Calculated properties

crystal, system, theory, remark, "change in transition-state energy from the clean surface, with both energies relative to the gas [eV]"
CpRu(CO)2Et* → CpRu(CO)2(C2H4)* + H* on Ru(10-15) with 8.9 NH per nm² preadsorbed, supercell area of 1.69 nm², r2SCAN+rVV10//rev-vdW-DF2, the same calculation in rev-vdW-DF2 missed its lab check on clean surfaces' barriers; it binds differently on the clean surface, 1.54
the reaction CH3CH2I* → CH3CHI* + H* on Rh(111) precovered with 6.0 Cl per nm², 1.01 nm² cell, optB88-vdW//rev-vdW-DF2, the same calculation in rev-vdW-DF2 missed its lab check on clean surfaces' barriers; the clean surface's value is doubtful, 0.84
decomposition of adsorbed Mo(CO)6 to adsorbed Mo(CO)5 and adsorbed CO on Mo(321) with 10.8 preadsorbed H atoms per nm², supercell area of 1.67 nm², rev-vdW-DF2, this method missed its lab check on clean surfaces' barriers; the saddle has no imaginary mode on a rigid slab; the clean surface was searched harder than the layer, 1.72